Computed values

[VASP (PBEsol with hybrid band edges)] SnS–SnSe mixed crystal with 50% SnSe and K impurities at a density of 10^19.6 cm⁻³ (growth conditions: 625 °C, anion share 0.7): log10 of the hole concentration in cm⁻³ = 19.63, log10(compensating charge concentration [cm^-3]) = 15.89, base-10 logarithm of the equilibrium solubility in cm⁻³ = 20.09, supersaturation (μ − μ_sat) = -0.191 eV
[r2SCAN+D4] Te2SO7 (Pmn2_1, no. 31): mass per unit volume = 4.61 g/cm^3, decomposition energy (negative if stable) = -47 meV/atom; vs measured: density = 4.61 g/cm³ (calculated from X-ray cell)